Formula, Symmetry, System, Theory, Remark, Result
Mo3Al, "Pm-3n, cubic", "substitutional platinum impurity at the molybdenum site, rich limits from the elemental reference phases or the onset of spontaneous vacancy formation, neglecting secondary compound phases", optB86b-vdW on r2SCAN geometries, not checked against measurements, heat of solution of bulk platinum at the Mo-rich limit 0.32 eV; heat of solution of bulk platinum at the Al-rich limit 0.02 eV
Ti2AlN, "P6_3/mmc, hexagonal", substitutional indium impurity at the aluminum site, r2SCAN, not checked against measurements, heat of solution of indium (references: bulk In and bulk Al) 0.42 eV
RuTi, Pm-3m, Cd on Ru's site, r2SCAN, not checked against measurements, heat of solution of cadmium (references: bulk Cd and bulk Ru) 2.72 eV
palladium silicide, "P-62m, hexagonal", "substitutional iron impurity at the silicon site, lowest of the nonequivalent sites, elemental-reference or zero-vacancy-energy bounds for the rich limits, equilibrium with other compounds disregarded", optB86b-vdW on r2SCAN geometries, not checked against measurements, heat of solution of bulk iron at the Pd-rich limit 0.17 eV; heat of solution of bulk iron at the Si-rich limit 2.19 eV